First-principles data

compound & space group & functional & average on-site IFC (Sc) [N/m] & average on-site IFC (C) [N/m] \\
\hline
Sc₄C₃ & I4̄3d, cubic & DFT-r2SCAN & 202 & 163 \\